| crystal | case | functional | remark | Fermi-referenced Co 2p3/2 XPS binding energy calibrated to a single measured peak [eV] |
|---|---|---|---|---|
| bare CoSi2(111), ending in a Si-Co-Si trilayer | surface Co atom (bonded to H and 7 Si; 0.5 Å below the adsorbate-free surface's top heavy atom) beside reacted SiH4 (split into SiH3 (on Co) and H (on Co and Si)), coverage 0.91 per nm² | r2SCAN ΔSCF on r2SCAN+rVV10 geometries | its lab check passed, but had no case like this; its calibration, in a metal, may not carry over; other products may be lower | 778.43 |
| pristine Co(0001) | surface Co atom (bonded to 9 Co, and to P of the adsorbate; 0.1 Å above the adsorbate-free surface's top heavy atom) beside reacted PH3 (split into PH2 (on Co) and H (on Co)), coverage 1.19 × 10¹⁴ cm⁻² | PBEsol ΔSCF on r2SCAN+rVV10 geometries | its lab check passed, but had no case like this; its calibration, in a metal, may not carry over; other products may be lower; about the mean of a spin-split line | 778.28 |